At the r2SCAN+D4 level, 1T-TiSe2 [P-3m1] shows an interlayer slip barrier per unit area of 2.51 meV Å⁻² and a sliding energy barrier (higher value if there are two interlayer gaps) of 2.51 meV Å⁻².
At the r²SCAN level, tetragonal LiRbS [#129] shows an E_form of -1.39 eV per atom.
At the r²SCAN level, the (001) face of tetragonal Li₂BF₅ [#141] shows an ionization potential (IP) of 8.04 eV.
According to r2SCAN+rVV10, orthorhombic BiCa₄Br₅ [#65] has a cell volume per atom of 32.9 Å^3/atom.
At the r²SCAN level, Ni4FeS4 [I-42m] shows a ρ of 5.17 g/cm³, an energy above the convex hull of competing phases of 56 meV/atom, an E_coh per atom of 4.31 eV per atom and a total density of states (TDOS) at EF of 0.60 per eV per atom.
According to r²SCAN, orthorhombic Cd₄Ag₄Ba₃ [#71] has an E_form of -0.29 eV per atom.
According to PBEsol, hexagonal CrSc₇B₁₆ [#191] has an elastic shear modulus of 215 GPa and an E of 480 GPa.
According to r2SCAN+rVV10, tetragonal K₅Se₃ [#87] has an E_form of -1.26 eV per atom.